{"formula": "Pd6CuSe2", "sg": "Fmmm", "xc": "r²SCAN", "EFG V_zz (Cu) [×10²¹ V/m²]": -2.50, "η_Q(Cu)": 0.14, "magnitude of the Cu quadrupole coupling constant [MHz]": 13.3, "highest nuclear quadrupole resonance frequency of copper [MHz]": 6.66, "EFG V_zz (Se) [×10²¹ V/m²]": -3.19, "η_Q(Se)": 0.69}
{"formula": "ordered Mg0.25Zn0.75O", "sg": "Cm", "xc": "r²SCAN", "energy separation ΔE to the next valence band [eV]": 0.00}
{"formula": "ordered Na1.5Li0.5NpO3", "sg": "P-1", "xc": "r²SCAN", "m*_DOS (electrons) [m_0]": 17, "electron effective density of states (Nc) at 300 K [cm^-3]": 1.8e+21, "energy of the next same-spin conduction band above the lowest conduction band [eV]": 0.00, "effective mass of a hole (m*_h) [m_0]": 31, "hole density-of-states effective mass [m_0]": 20, "300 K effective density of valence-band states N_V [cm^-3]": 2.3e+21}
{"formula": "Br6 In1 Sr1 U1", "sg": "P-31c", "xc": "r²SCAN+U", "mean Bader atomic volume of strontium [Å³]": 19.9, "mean Bader atomic volume of indium [Å³]": 34.0, "mean Bader atomic volume of uranium [Å³]": 23.0, "mean Bader atomic volume of bromine [Å³]": 45.0}
{"formula": "C5H6CdCl3N3O2", "sg": "C2/c", "xc": "r²SCAN+rVV10", "m*_DOS (electrons) [m_0]": 6.3, "electron effective density of states (Nc) at 300 K [cm^-3]": 4e+20, "E_CB2 − E_CB1 [eV]": 0.00, "effective mass of a hole (m*_h) [m_0]": 7.7, "hole density-of-states effective mass [m_0]": 5.2, "300 K effective density of valence-band states N_V [cm^-3]": 3e+20}
{"formula": "Ho1 K3 O8 V2", "sg": "P-3m1", "xc": "r²SCAN", "hole effective mass m_h* in the (001) plane [m_0]": 3.2, "m_h* along c [m_0]": 3.6}
{"formula": "Ag3 Al1 Y1", "sg": "P2_1/m", "xc": "r²SCAN", "volume per atom [Å^3/atom]": 19.6}
{"formula": "Rb2Rh(NO3)5·H2O", "sg": "P-1", "xc": "r²SCAN", "⟨q_Bader⟩(Rb) [e]": 0.93, "⟨q_Bader⟩(Rh) [e]": 1.49, "⟨q_Bader⟩(N) [e]": 0.90, "⟨q_Bader⟩(H) [e]": 0.65, "⟨q_Bader⟩(O) [e]": -0.57}